compound; symmetry; case; theory; remark; result
reaction AlH(acac)* → Al(acac)* + H* on Al/Rh-terminated RhAl(110); -; acac: acetylacetonate; RPBE//rev-vdW-DF2; this method puts whole depositions too far uphill; surface reaction energy ΔE, each adsorbate in its own cell -0.01 eV
the transition state for diffusion of B into the Si-terminated CoSi2(111) surface; -; 2.0 B atoms/nm², between its most stable site up to 2.58 Å deep and that 2.58 to 5.16 Å deep; rev-vdW-DF2; -; "vertical offset of B above the highest atoms of the clean substrate -2.88 angstrom; minimum B–Si interatomic distance 1.96 angstrom; minimum B–Co interatomic distance 2.14 angstrom; q_Bader(B) -0.71 e"
a-In–Ga–Zn–O with cation ratio In:Ga:Zn = 1:1:4; -; "Zn atom (bonded to 4 O; 3.59 Å from the defect) at interstitial H (charge -1; as H on metal; nearest metals Zn at 1.7 Å, Zn at 1.8 Å, Zn at 2.4 Å, Zn at 2.6 Å and Zn at 2.6 Å)"; DFT (r2SCAN); "such values missed their lab check; a learned potential made the glass; usually not the lowest form at this charge"; "C_Q (e²qQ/h) of ⁶⁷Zn 16.7 MHz; quadrupole asymmetry parameter η 0.68"
gas-phase reaction of Ir(acac)(CO)₂ with SiCl₄ to give IrCl(CO)₂ and SiCl₃OC(CH₃)(CHC(CH₃)(O)) by ligand exchange; -; acac: acetylacetonate; PW6B95-D3(BJ)//ωB97X-D3(BJ); not checked against measurements; reaction enthalpy ΔHr (298 K) 100.0 kJ mol⁻¹
HfZrO4; Pc; N on O's site next to Si on Hf's site, an ordered alloy, in its lowest form at each charge; hybrid DFT (HSE06); "the supercell may bias an open shell's anisotropy; not checked against measurements"; "formation energy shift per percent of tensile biaxial (001) strain, q = +2, at EF = EV -77 meV/%; ∂E_form/∂ε for [100] uniaxial loading with free lateral relaxation, tensile strain positive, charge +2, Fermi energy at the VBM -107 meV/%"
surface-chlorinated monoclinic HfO₂(1̄11) (Cl coverage: 9.2 atoms/nm²); -; ligand transfer Cl* + Hhfac → hfac* + HCl, which hands hfac to a top Hf atom (originally bonded to 4 O and 3 Cl), in-plane supercell area: 1.31 nm2; r2SCAN+rVV10; "not checked against measurements; includes the strain of a crowded layer"; reactant adsorption energy before reaction (negative means binding) -0.55 eV
one Ir atom on free-standing monolayer 1H-MoS2 with two S vacancies, one in each face and as close as they can be; -; -; RPBE on r2SCAN+rVV10 geometries; "not checked against measurements; leaving the opening costs more"; activation energy for penetration of the sheet from the site where it lands 2.16 eV
gas-phase reaction SbMe2 → SbMe + Me; -; -; a collision-limit estimate on ωB97M(2)//PBE0-D3(BJ); not checked against measurements; "log10 of the upper-bound first-order rate constant (s⁻¹) in the high-pressure limit at 200 °C -7.9; log10 of the upper-bound first-order rate constant (s⁻¹) in the high-pressure limit at 300 °C -3.5; log10 of the upper-bound first-order rate constant (s⁻¹) in the high-pressure limit at 400 °C -0.5"
amorphous HfO2 between Ti3AlC(001) electrodes; -; "O atom (bonded to 3 Hf at 2.06 to 2.07 Å; 2.4 Å from the defect's centre; 3.9 Å into the amorphous HfO2 from the electrode's outer plane) at an O vacancy (1.8 Å into the amorphous HfO2 from the electrode's outer plane) in a stack"; PBEsol ΔSCF on r2SCAN geometries; "atoms' shifts narrowly missed their lab check; one small model of the interface; the stack's own moments are left out; the shift's zero is unsure by a few tenths of an eV"; "O 1s binding energy minus its average over sites 3 to 5.5 Å from the metal in amorphous HfO₂ without the defect -0.49 eV; frozen-orbital (initial-state) contribution to the O 1s BE shift relative to the mean line of defect-free amorphous HfO₂ at 3–5.5 Å from the metal -0.41 eV; final-state (screening) contribution to the O 1s binding-energy shift with respect to the mean peak position 3–5.5 Å from the metal in amorphous HfO₂ without the defect -0.08 eV"
Rh(111) whose terrace holds 6.0 Cl atoms per nm²; -; etch step *RhCl2 + *Cl → RhCl3(g) (the Rh is an adatom, and takes Cl from the terrace), in-plane supercell area: 0.99 nm2; RPBE//r2SCAN+rVV10; "not checked against measurements; another form of the site takes a further ligand with no barrier; its electronic state is in doubt; r2SCAN+rVV10's magnetism here may be an artefact"; "ΔE_rxn before desorption of the products -0.01 eV; reaction energy to the adsorbed product in its most stable configuration found -0.14 eV"
β-Si3N4(0001) with 6.0 NH2 and 6.0 NH per nm²; -; band of the wag of CH2 bonded to two C (one mode per cell) at the reacting site after the step N-H* + Si(nPr)Cl3 → N-Si(nPr)Cl2* + HCl, 1.5 nm² cell; rev-vdW-DF2; "not checked against measurements; the product may have lower forms"; IR intensity per cell with the field normal to the surface 1.4 km/mol
CH₃F* → CH₃* + F* on Mo(111); -; -; RPBE//rev-vdW-DF2; -; "forward barrier Ea,fwd, referenced to the adsorbed reactant 0.90 eV; TS energy vs. gas-phase reactant 0.87 eV"
C40 NbSi₂; -; -; r2SCAN+rVV10//rev-vdW-DF2; -; harmonic formation enthalpy at 298 K -0.562 eV atom⁻¹
amorphous-phase InGaZnO₄; -; "O atom (bonded to 1 In, 1 Ga and 2 Zn; 3.52 Å from the defect) at interstitial H (charge -1; as a hydroxyl; nearest metals Ga at 2.4 Å, In at 2.6 Å, Ga at 2.7 Å, Zn at 2.8 Å and In at 3.3 Å)"; HSE06 on r2SCAN geometries; "such values missed their lab check; a learned potential made the glass; it may ionize in a larger cell; metals trap two of the electrons, and in HSE06 such forms are almost never as stable as charge +1"; oxygen-17 quadrupolar coupling C_Q -2.14 MHz
noncentrosymmetric orthorhombic Pca2₁ polymorph of ZrO₂; -; ε_biax = +2%, (101) film, monodomain, axes: 1 long, 3 along P (P = 0 in fluorite); r2SCAN+rVV10; not checked against measurements; "stiffness coefficient C44 79 GPa; stiffness coefficient C55 70 GPa; stiffness coefficient C66 107 GPa"
4H-SiC; #186; Sc substituting for C, 4H phase, off-center Sc_C(h) in the +1 charge state, akin to a vacancy-interstitial complex; DFT-PBEsol; from a small supercell, whose images affect the defect strongly; "Sc–C distance for the 2 nearest C atoms among the neighbors of Sc and of its initial site 2.18 angstrom; longitudinal force constant between Sc and each of the 2 nearest C atoms neighboring it or its starting site 7.8 eV/Å²; shortest Sc–Si distance among the neighbors of Sc and of its initial site 2.25 angstrom; stretching constant k(Sc–Si) for the nearest Si among atoms neighboring Sc or its starting site 15.8 eV/Å²; Sc–Si distance for the 2nd to 3rd nearest Si atoms among the neighbors of Sc and of its initial site 2.36 angstrom; longitudinal force constant between Sc and each of the 2nd to 3rd nearest Si atoms neighboring it or its starting site 12.0 eV/Å²"
LaRh3Si2; P6/mmm; -; DFT-PBEsol; "not checked against measurements; the lattice has imaginary phonons at 295 K in one or more functionals"; "ρ₀λ product along a (constant mean free path approximation) 39.8 ×10⁻¹⁶ Ω m²; product of bulk resistivity and electron mean free path for current along c, with constant mean free path 7.67 ×10⁻¹⁶ Ω m²; (ρ₀λ)_avg, average over transport directions, constant mean free path 16.6 ×10⁻¹⁶ Ω m²"
ruthenium adatom on tungsten (211); -; -; RPBE; the same calculation in r2SCAN+rVV10 missed its lab check on metal adatoms; adatom binding energy relative to the free atom (negative = bound) -6.146 eV
intermediate minimum on the potential energy surface for the gas-phase ligand exchange Al(CH₃)₂Cl + Al(C₂H₅)₃ → Al(C₂H₅)(CH₃)₂ + Al(C₂H₅)₂Cl; -; on the singlet surface, new bonds made with the old ones still present; ωB97M-V//ωB97X-D3(BJ); not checked against measurements; enthalpy relative to the separated reactants at 298 K -100.4 kJ mol⁻¹
zinc-blende AlAs; #216; Ta interstitial; r2SCAN with HSE06 band edges; "a lower state may be missing; such peaks were too low in GaN"; photoluminescence peak energy for radiative recombination of a valence-band hole with the defect in charge state +1 0.90 eV
two-atom system of uncharged S and Zn in free space; -; lowest-energy state found, ratio of the interatomic potential to the unscreened nuclear repulsion; scalar-relativistic r2SCAN; not checked against measurements; "Coulomb screening factor for atoms 0.2 Å apart 0.263; Coulomb screening factor for atoms 0.25 Å apart 0.205; Coulomb screening factor for atoms 0.3 Å apart 0.160; Coulomb screening factor for atoms 0.35 Å apart 0.125; Coulomb screening factor for atoms 0.4 Å apart 0.0997; Coulomb screening factor for atoms 0.45 Å apart 0.0814"
hydrolysis of the Si–N bond in the silicon nitride cluster model Si(NH₂)₃-NH₂ by water in aqueous solution; -; neat H₂O, associative path, 3 added explicit H₂O; PBE0-D3(BJ)/SMD//B3LYP-D4; "this method missed its lab check; the change with temperature is unreliable; ωB97M-V's Si-N barriers are far below those from measured etch rates"; "common logarithm of the transition-state theory (TST) rate per bond per second in pure water at 80 °C 1.3; common logarithm of the transition-state theory (TST) rate per bond per second in pure water at 160 °C 1.9"
molecular O₂ trapped interstitially in an amorphous In/Ga/Zn oxide, In:Ga:Zn = 10:1:1; -; void-adjacent site, q = 0 geometry: triplet O₂, d(O–In) = 2.64 Å, no metal bond on the second O, EF = E_CBM, referenced to gas-phase O₂; hybrid DFT (HSE06); "a learned potential made the glass; not checked against measurements, and a related check on crystals missed; without dispersion; one site in one model; includes a lasting rearrangement of the glass"; formation energy in charge state -2 0.39 eV
reaction of adsorbed MoH₂ with adsorbed H to form adsorbed MoH and adsorbed H₂ on the Si-terminated (110) facet of Mo₃Si; -; -; optB88-vdW//rev-vdW-DF2; the same calculation in rev-vdW-DF2 missed its lab check; reaction barrier referenced to the separately adsorbed reactants 0.19 eV